First-principles data

[HSE06 on r2SCAN+rVV10 geometries] a 5-layer stack of MoS2 in AbA CaC AcA CbC BcB stacking, sites lettered from the bottom, anions in capitals (remark: not checked against measurements): energy of the conduction band bottom at K with the top-side vacuum level set to zero = -4.270 eV, proportion of the conduction-band-edge state localised in layer 1 from the bottom = 0.00 %, proportion of the conduction-band-edge state localised in layer 2 from the bottom = 50 %, proportion of the conduction-band-edge state localised in layer 3 from the bottom = 50 %, proportion of the conduction-band-edge state localised in layer 4 from the bottom = 0.00 %, proportion of the conduction-band-edge state localised in layer 5 from the bottom = 0.00 %
[rev-vdW-DF2 with spin-orbit coupling] 5-layer stack of WSe2 in AbA CaC AcA BaB AbA stacking, site letters run upward through the stack, cations lowercase and anions uppercase (remark: not checked against measurements): conduction band minimum at 0.56 of the way along Γ–K relative to the top vacuum level = -4.070 eV, proportion of the conduction-band-edge state localised in layer 1 from the bottom = 1 %, proportion of the conduction-band-edge state localised in layer 2 from the bottom = 8 %, proportion of the conduction-band-edge state localised in layer 3 from the bottom = 32 %, proportion of the conduction-band-edge state localised in layer 4 from the bottom = 47 %, proportion of the conduction-band-edge state localised in layer 5 from the bottom = 12 %